Simulation summary

According to PBEsol+U, a (100)-oriented ordered Zr0.5Ti0.5O2 surface (#119) (3.9 Å thick layer) (remark: doubtful: it includes the strain energy of another functional's geometry) has a γ_surf of 0.72 J/m². At the PBEsol level, Ga2AlInAs3Sb (Pmm2) shows a crystal density of 5.128 g cm⁻³, a mean distance to the closest neighbouring atom of 2.508 Å, a lattice parameter a of 4.142 Å, a lattice parameter b of 8.348 Å, a c of 5.878 Å and a mean nearest-neighbour (NN) distance of aluminum for a coordination number of 4 of 2.481 Å. At the PBEsol level, a neutral missing O atom (v(O)) (next to 1 Sc and 2 Ta) in scandium tantalate (#65) (24 atoms per supercell) shows a calculated largest gap near EF of 2.099 eV and a calculated electronic gap between occupied and empty levels of 0.134 eV. At the PBE+D3(BJ) level, W2Mo2S7Se (#6) shows a lattice parameter a of 6.345 Å, a lattice parameter b of 3.171 Å, a c of 10.98 Å, a crystal density of 6.773 g cm⁻³, a mean distance to the closest neighbouring atom of 2.412 Å and a β angle of the conventional unit cell of 106.7 degrees. According to PBEsol, Cu substituting for Mn (3-fold site) in Mn2Mo3O8 (P63mc) (1 in 4) (remark: not the ground state; doubtful: this method may have relaxed the cell to another structure than the given one) has a near-Fermi-level density of states (DOS, window half-width ≈ 0.4 eV) of 0.294 states/eV per atom, a spin polarisation near the Fermi level of 39.18 %, a cell spin magnetic moment of 14 μ_B and a highest spin magnetic moment among all atomic sites of 4.217 μ_B. At the LDA level, a Si atom occupying an As lattice site (Si(As)) in ordered InP0.75As0.25 (#160) (1 in every 4 substituted) (remark: doubtful: the moment doesn't fit the electron count, so bands are partly filled on this k-mesh) shows a calculated electronic gap between occupied and empty levels of 0.000 eV. At the r²SCAN level, a (10-10)-oriented Co2NiSi6 surface (#164) (13.2 Å thick layer) shows a near-Fermi-level density of states (DOS, window half-width ≈ 0.2 eV) of 0.351 states/eV per atom. At the PBE level, Li2TaNbO6 (R3) shows a ⟨ε∞⟩ of 5.219, a long-wavelength index of refraction (isotropic average) of 2.284 and an optical birefringence (extraordinary minus ordinary) of -0.015. At the r2SCAN+D3(BJ)-ATM level, Mg2Cd2HgTe2Se3 (#1) shows a calculated band gap Eg of 1.42 eV. In experiments on SiO2 (phase not stated), the mean surface energy is 0.287 J/m² (surface free energy in vacuo). At the RPBE level, a (010)-oriented silicon dioxide surface (#9) (13.2 Å thick layer) (remark: doubtful: it includes the strain energy of another functional's geometry) shows a γ_surf of 1.63 J/m². At the PBEsol+U level, a sheet of WMoS3O (remark: doubtful) shows an electron affinity χ of 4.37 eV. According to PBEsol, the (11-20) surface of InGaN2 (P3m1) (10.0 Å film) (remark: doubtful: it includes the strain energy of another functional's geometry) has a γ_surf of 1.38 J/m². At the PBEsol level, a (10-10)-oriented MnPdGe surface (#189) (16.3 Å thick layer) shows a vacuum work function of 4.54 eV. According to PBE, the (111) surface of L12 Pd3Fe (Pm-3m) (8.8 Å film) has a highest spin magnetic moment among all atomic sites of 3.396 μ_B. According to optB88-vdW, a (10-10)-oriented platinum diantimonide surface (#164) (13.8 Å thick layer) has a near-Fermi-level density of states (DOS, window half-width ≈ 0.2 eV) of 0.497 states/eV per atom. Experimentally, CrSi2 (P6222) has a work function of 3.9 eV (approximate mid-value of reported values). According to PW91, a (110)-oriented chromium disilicide surface (#139) (13.1 Å thick layer) (remark: doubtful) has a vacuum work function of 4.16 eV. According to PBEsol, Ge substituting for Al (4-fold site) in AlGaNAs (P3m1) (25% Ge) has a near-Fermi-level density of states (DOS, window half-width ≈ 0.4 eV) of 0.217 states/eV per atom. At the LAK level, LaScTa2O8 (C222) shows a calculated band gap Eg of 3.19 eV. At the SevenNet-l3i5 (machine-learned potential) level, BaSrTiSnO6 (#216) (remark: doubtful: the cell and its end members may not have kept one structure) shows an E_mix (ref. Ba2TiSnO6 and Sr2TiSnO6, both Fm-3m) of 5.082 meV atom⁻¹. At the PBEsol level, a neutral missing Zn atom (v(Zn)) in Zn2Ga3AlO8 (#166) (28-atom supercell, referenced to the pure elements) shows a formation enthalpy of 6.48 eV. According to PET-OMat-S (machine-learned potential), PdNiBiSb (P3m1) has a GH of 27.58 GPa, an E_VRH of 75.10 GPa, an elastic stiffness coefficient c11 of 120.1 GPa, an elastic stiffness coefficient c12 of 71.67 GPa, an elastic stiffness coefficient c13 of 77.95 GPa and an elastic stiffness coefficient c33 of 118.6 GPa. At the rev-vdW-DF2 level, a Zn atom occupying a Tl lattice site (Zn(Tl)) in TlSbO2 (#99) (25% Zn-doped, at a (001) biaxial strain of -2.25% (ordered structure's axes)) shows a lattice parameter a of 3.715 Å, a c of 5.239 Å, an average distance from the dopant site to its 4 nearest neighbors of 2.080 Å and a relative change in volume per atom of -2.910 %. At the PBE+D3(BJ) level, SnCuO2 (#99) shows a near-Fermi-level density of states (DOS, window half-width ≈ 0.2 eV) of 0.436 states/eV per atom and a mean Fermi velocity ⟨vF⟩ of 3.379 10⁵ m/s. At the r²SCAN level, neutral Se on the S site (Se(S)) in ordered ZnS0.5Se0.5 (#115) (32 atoms per supercell) shows a mean outward relaxation of the nearest neighbours around the defect of 0.088 Å and a greatest distance moved by any host atom of 0.088 Å. At the SCAN level, In substituting for Si in Na2CdSiO4 (C2221) (1 in 4) shows a cell spin magnetic moment of 1 μ_B and a highest spin magnetic moment among all atomic sites of 0.197 μ_B. At the r²SCAN level, a neutral missing Te atom (v(Te)) in a sheet of Al4TeSeS2 (32-atom supercell, referenced to the pure elements) shows a formation enthalpy of 2.28 eV. In the lab, NaNO2 (Imm2) shows an optical gap of 3.14 eV (single crystal, 298 K, approximate, optical absorption edge). At the HSE06@PBE level, ferroelectric sodium nitrite shows a calculated band gap Eg of 4.42 eV. According to PET-MAD-S 1.6 (machine-learned potential), a neutral missing Zr atom (v(Zr)) in AlB2-type zirconium diboride (B-rich limit, 24-atom supercell) has a formation enthalpy of 1.85 eV. According to PBEsol, a (100)-oriented SnGeSi surface (#12) (18.6 Å film with H-terminated surfaces) has a calculated lowest direct bandgap of 0.471 eV. According to PBE, a (110)-oriented CoNiSi2 surface (#25) (4.4 Å thick layer) has a near-Fermi-level density of states (DOS, window half-width ≈ 0.2 eV) of 0.806 states/eV per atom. According to MACE-MPA-0 (machine-learned potential), MgInPO5 (#14) has a formation energy per atom of -2.36 eV/atom. At the PBE0@PBE level, a (010)-oriented YIn2N3 surface (#71) (4.8 Å thick layer) shows a calculated band gap Eg of 2.03 eV.